With r²SCAN with HSE06 band edges, we obtain for substitutional cadmium on the silicon site (CdSi) in zircon-type hafnium silicate (atoms exchanged with reservoirs of the pure elements) (remark: not converged with the cell's size; not checked against measurements) a ΔHf (EF = E_VBM + Eg/2) of 8.64 eV and a favored charge state for the Fermi level at the gap center of -2 e.

With rev-vdW-DF2 with HSE06 band edges, we obtain for substitutional nickel on the silicon site (NiSi) in zircon-type ZrSiO₄ (atoms exchanged with reservoirs of the pure elements) (remark: not checked against measurements) a ΔHf (EF = E_VBM + Eg/2) of 7.54 eV and a favored charge state for the Fermi level at the gap center of -1 e.

With rev-vdW-DF2 with HSE06 band edges, we obtain for substitutional lanthanum on the aluminum site (LaAl) in ordered Ga₀.₇₅Al₀.₂₅P (P-43m) (chemically ordered alloy, elemental reservoirs (Δμi = 0 for all species)) (remark: not converged with the cell's size; not checked against measurements) a ΔHf (EF = E_VBM + Eg/2) of 1.34 eV and a favored charge state for the Fermi level at the gap center of 0.00 e.

Calculations on Rh on Bi's site in BiSbTe3 (P2/m) (an ordered alloy, with the pure elements as reservoirs) with rev-vdW-DF2 with HSE06 band edges (remark: an unsure finite-size correction; not checked against measurements) yield a ΔHf (EF = E_VBM + Eg/2) of 0.33 eV and a favored charge state for the Fermi level at the gap center of 0.00 e.

With rev-vdW-DF2 with HSE06 band edges, we obtain for substitutional chlorine on the selenium site (ClSe) in ordered ZnSe₀.₂₅S₀.₇₅ (P-43m) (chemically ordered alloy, elemental reservoirs (Δμi = 0 for all species)) (remark: not checked against measurements) a ΔHf (EF = E_VBM + Eg/2) of -0.31 eV and a favored charge state for the Fermi level at the gap center of 1 e.

Calculations on substitutional phosphorus on the selenium site (PSe) in orthorhombic antimony selenide (Pnma) (Wyckoff position 4c, 3-fold coordinated by Sb, mean distance 2.87 Å, elemental reservoirs) with hybrid DFT (HSE06) (remark: not checked against measurements) yield a ΔHf (EF = E_VBM + Eg/2) of 1.15 eV, a favored charge state for the Fermi level at the gap center of -1 e, a defect formation energy at the valence band maximum (q = +1) of 0.59 eV and a defect formation energy at the valence band maximum (q = -1) of 1.87 eV.

With rev-vdW-DF2 with HSE06 band edges, we obtain for substitutional strontium on the aluminum site (SrAl) in zinc-blende aluminum phosphide (F-43m) (atoms exchanged with reservoirs of the pure elements) (remark: not converged with the cell's size; not checked against measurements) a ΔHf (EF = E_VBM + Eg/2) of 2.01 eV and a favored charge state for the Fermi level at the gap center of -1 e.

Calculations on Be on Mo's site in 3R-MoS2 (R3m) (with the pure elements as reservoirs) with hybrid DFT (HSE06) (remark: a lower state may be missing; a hybrid suits this metal reservoir poorly; not checked against measurements) yield a ΔHf (EF = E_VBM + Eg/2) of 4.74 eV, a favored charge state for the Fermi level at the gap center of -1 e, a defect formation energy at the valence band maximum (q = -1) of 5.39 eV and a defect formation energy at the valence band maximum (q = -2) of 6.13 eV.

With r²SCAN with HSE06 band edges, we obtain for an interstitial chlorine atom (Clᵢ) in ordered In₀.₅Al₀.₅P (P-4m2) (atoms exchanged with reservoirs of the pure elements) (remark: a lower state may be missing; not checked against measurements) a ΔHf (EF = E_VBM + Eg/2) of 1.45 eV and a favored charge state for the Fermi level at the gap center of 1 e.

With r²SCAN+rVV10 with HSE06 band edges, we obtain for substitutional bismuth on the zinc site (BiZn) in ordered Mg₀.₅Zn₀.₅Se (P-4m2) (chemically ordered alloy, elemental reservoirs (Δμi = 0 for all species)) (remark: not checked against measurements) a ΔHf (EF = E_VBM + Eg/2) of 1.94 eV and a favored charge state for the Fermi level at the gap center of 1 e.

Calculations on interstitial Cr in Dy2O3 (Ia-3) (with the pure elements as reservoirs) with hybrid DFT (HSE06) (remark: a lower state may be missing; a hybrid suits this metal reservoir poorly; the guest's 4f shell is frozen; not checked against measurements) yield a ΔHf (EF = E_VBM + Eg/2) of 1.41 eV, a favored charge state for the Fermi level at the gap center of 3 e, a defect formation energy at the valence band maximum (q = +4) of -7.17 eV, a defect formation energy at the valence band maximum (q = +3) of -6.79 eV, a defect formation energy at the valence band maximum (q = +2) of -3.93 eV and a defect formation energy at the valence band maximum (q = +1) of 0.20 eV.

Calculations on interstitial Mn in monoclinic As2Se3 (P21/c) (with the pure elements as reservoirs) with r²SCAN+rVV10 with HSE06 band edges (remark: a lower state may be missing; not checked against measurements) yield a ΔHf (EF = E_VBM + Eg/2) of -0.33 eV and a favored charge state for the Fermi level at the gap center of 2 e.

Calculations on substitutional indium on the antimony site (InSb) in stibnite antimony trisulfide (Wyckoff position 4c, 5-fold coordinated by S, mean distance 2.70 Å, elemental reservoirs) with rev-vdW-DF2 with HSE06 band edges (remark: not checked against measurements) yield a ΔHf (EF = E_VBM + Eg/2) of -0.22 eV and a favored charge state for the Fermi level at the gap center of 0.00 e.

Calculations on substitutional tantalum on the zinc site (TaZn) in zinc-blende ZnS (F-43m) (atoms exchanged with reservoirs of the pure elements) with hybrid DFT (HSE06) (remark: a hybrid suits this metal reservoir poorly; not checked against measurements) yield a ΔHf (EF = E_VBM + Eg/2) of 2.12 eV, a favored charge state for the Fermi level at the gap center of 1 e, a defect formation energy at the valence band maximum (q = +3) of -1.46 eV, a defect formation energy at the valence band maximum (q = +2) of -0.79 eV, a defect formation energy at the valence band maximum (q = +1) of 0.43 eV and a defect formation energy at the valence band maximum (q = 0) of 3.38 eV.

Calculations on an interstitial hydrogen atom (Hᵢ) in galena (lead sulfide) (atoms exchanged with reservoirs of the pure elements) with rev-vdW-DF2 with HSE06 band edges (remark: not checked against measurements) yield a ΔHf (EF = E_VBM + Eg/2) of 0.97 eV and a favored charge state for the Fermi level at the gap center of 1 e.

Calculations on substitutional iron on the aluminum site (FeAl) in ordered Ga₀.₈₇₅Al₀.₁₂₅As (F-43m) (chemically ordered alloy, elemental reservoirs (Δμi = 0 for all species)) with r²SCAN with HSE06 band edges (remark: not checked against measurements) yield a ΔHf (EF = E_VBM + Eg/2) of 1.93 eV and a favored charge state for the Fermi level at the gap center of -1 e.

With r²SCAN with HSE06 band edges, we obtain for an interstitial zinc atom (Znᵢ) in rhombohedral barium titanate (R3m) (atoms exchanged with reservoirs of the pure elements) (remark: a lower state may be missing; not checked against measurements) a ΔHf (EF = E_VBM + Eg/2) of 2.20 eV and a favored charge state for the Fermi level at the gap center of 2 e.

With r²SCAN with HSE06 band edges, we obtain for Bi substituting for Al in rhombohedral AlF3 (with the pure elements as reservoirs) (remark: not checked against measurements) a ΔHf (EF = E_VBM + Eg/2) of 7.28 eV and a favored charge state for the Fermi level at the gap center of 0.00 e.

With hybrid DFT (HSE06), we obtain for substitutional platinum on the beryllium site (PtBe) in bromellite (beryllium oxide) (atoms exchanged with reservoirs of the pure elements) (remark: a hybrid suits this metal reservoir poorly; not checked against measurements) a ΔHf (EF = E_VBM + Eg/2) of 10.50 eV, a favored charge state for the Fermi level at the gap center of -1 e, a defect formation energy at the valence band maximum (q = +2) of 5.59 eV, a defect formation energy at the valence band maximum (q = +1) of 7.31 eV, a defect formation energy at the valence band maximum (q = 0) of 10.67 eV and a defect formation energy at the valence band maximum (q = -1) of 15.28 eV.

Calculations on substitutional manganese on the germanium site (MnGe) in ordered GeSe₀.₇₅S₀.₂₅ (P-1) (ordered alloy, Wyckoff site 2i with 1 S and 2 Se neighbors at an average distance of 2.53 Å, chemical potentials of the pure elements) with r²SCAN+rVV10 with HSE06 band edges (remark: not checked against measurements) yield a ΔHf (EF = E_VBM + Eg/2) of -0.92 eV and a favored charge state for the Fermi level at the gap center of 0.00 e.

Calculations on substitutional bismuth on the antimony site (BiSb) in ordered AlSb₀.₇₅As₀.₂₅ (P-43m) (chemically ordered alloy, elemental reservoirs (Δμi = 0 for all species)) with rev-vdW-DF2 with HSE06 band edges (remark: not checked against measurements) yield a ΔHf (EF = E_VBM + Eg/2) of 0.56 eV and a favored charge state for the Fermi level at the gap center of 0.00 e.

With rev-vdW-DF2 with HSE06 band edges, we obtain for substitutional carbon on the aluminum site (CAl) in ordered AlSb₀.₁₂₅As₀.₈₇₅ (F-43m) (ordered alloy, 16e site, 3 As + 1 Sb neighbours at a mean 2.49 Å, pure elements as reservoirs) (remark: not checked against measurements) a ΔHf (EF = E_VBM + Eg/2) of 4.23 eV and a favored charge state for the Fermi level at the gap center of 1 e.

Calculations on substitutional zinc on the zirconium site (ZnZr) in ferroelectric orthorhombic zirconia (atoms exchanged with reservoirs of the pure elements) with hybrid DFT (HSE06) (remark: a hybrid suits this metal reservoir poorly; not checked against measurements) yield a ΔHf (EF = E_VBM + Eg/2) of 7.26 eV, a favored charge state for the Fermi level at the gap center of -2 e, a defect formation energy at the valence band maximum (q = +2) of 7.71 eV, a defect formation energy at the valence band maximum (q = 0) of 9.96 eV and a defect formation energy at the valence band maximum (q = -2) of 12.79 eV.

Calculations on substitutional erbium on the magnesium site (ErMg) in ordered Mg₀.₁₂₅Zn₀.₈₇₅Se (F-43m) (chemically ordered alloy, elemental reservoirs (Δμi = 0 for all species)) with hybrid DFT (HSE06) (remark: the guest's 4f shell is frozen; not checked against measurements) yield a ΔHf (EF = E_VBM + Eg/2) of -0.75 eV, a favored charge state for the Fermi level at the gap center of 1 e and a defect formation energy at the valence band maximum (q = +1) of -2.00 eV.